HSE06 predicts that the (110) face of tetragonal CaLa4Zn5 (P4/mmm, No. 123) (7.8 Å film) has a theoretical band gap of 0.00 eV.
vdW-DF3-opt2 gives the (110) face of monoclinic ClF2NaSn (P2_1/m, No. 11) (10.0 Å film) a theoretical band gap of 3.70 eV.
OFR2 gives tetragonal CoMoTiV (P4mm, No. 99) a theoretical band gap of 0.00 eV.
HSE06 predicts that the (110) face of cubic LiNbOsSn (F-43m, No. 216) (11.1 Å film) has a theoretical band gap of 0.00 eV.
HISS predicts that the (001) face of monoclinic F4NaV (P2_1/c, No. 14) (3.7 Å film) has a theoretical band gap of 5.54 eV.
r²SCAN gives tetragonal Ir4NiRu4 (I4/mmm, No. 139) a theoretical band gap of 0.00 eV.
HSE06 predicts that the (10-10) surface of Li3CeBi2 (P-3m1) (12.1 Å film) has a theoretical band gap of 0.22 eV.
r²SCAN predicts that monoclinic B4Cr2NbTa (Cm, No. 8) has a theoretical band gap of 0.00 eV.
r2SCAN+D3(BJ) gives the (100) face of tetragonal MgRbSb (P4/nmm, No. 129) (17.0 Å film) a theoretical band gap of 1.33 eV.
TASK predicts that monoclinic aluminium oxide (Al2O3) (C2/c, No. 15) has a theoretical band gap of 7.46 eV. Experiment gives Al2O3 (phase not stated) a band gap of 8.7 eV.
r²SCAN predicts that the (010) face of double perovskite MnNiO6Sc2 (10.7 Å film) (remark: not the ground state) has a theoretical band gap of 1.21 eV.
HSE06 predicts that CsRbC2O2 (Cmcm) has a theoretical band gap of 3.45 eV.
HSE06 predicts that monoclinic AlBaCa2 (P2_1/m, No. 11) has a theoretical band gap of 0.00 eV.
HSE06 predicts that cubic CdCs2F6Ni (Fm-3m, No. 225) (remark: not the ground state) has a theoretical band gap of 5.53 eV.
HISS gives the (100) face of orthorhombic GaIn3N5Sc (Imm2, No. 44) (5.2 Å film) (remark: doubtful: the cells may differ in a second way, such as a distortion that only some of them made, so their differences needn't come from the stated change) a theoretical band gap of 0.96 eV.
HSE06 gives the (110) face of orthorhombic In3P2Sb (Cmc2_1, No. 36) (12.7 Å film) a theoretical band gap of 1.59 eV.